With HSEsol+SOC, we obtain for ordered Hg0.25Mg0.75O (P-4m2, no. 115) a computed lowest direct band-gap energy E_dir of 1.972 eV and a reciprocal of the direction-averaged inverse hole effective mass of 1.840 mₑ.
With PBEsol, we obtain for K2Pt3Se4 (Fmmm, no. 69) a volume of 25.6 Å³/atom.